Calculated properties

According to r2SCAN ΔSCF on r2SCAN+rVV10 geometries, a surface Co atom (bonded to 7 Si, and to Si of the adsorbate; 0.5 Å below the adsorbate-free surface's top heavy atom) beside reacted SiH3(NEt2) (split into C4H12NSi (on Co and Si) and H (on Co and Si)) on bare CoSi2(111), ending in a Si-Co-Si trilayer (coverage 0.91 per nm²) (remark: its lab check passed, but had no case like this; other products may be lower) has a Co 2p3/2 relative binding energy (substrate line set to zero) of 0.22 eV, an initial-state part of BE(Co 2p3/2) − BE(substrate Co 2p3/2) of 0.26 eV and a screening component of the substrate-referenced cobalt 2p3/2 binding-energy shift of -0.04 eV.
According to RPBE ΔSCF on r2SCAN+rVV10 geometries, a surface Co atom (bonded to 9 Co, and to C and O of the adsorbate; 0.1 Å above the adsorbate-free surface's top heavy atom) beside intact adsorbed MeCHO on pristine cobalt (0001) substrate (coverage 1.19 per nm²) (remark: about the mean of a spin-split line) has a Co 2p3/2 relative binding energy (substrate line set to zero) of 0.00 eV.